Calculated properties

Q: What does DFT (PBEsol) give for ZnBeSiGeAs4 in I-4?
A: The bulk modulus is 75 GPa.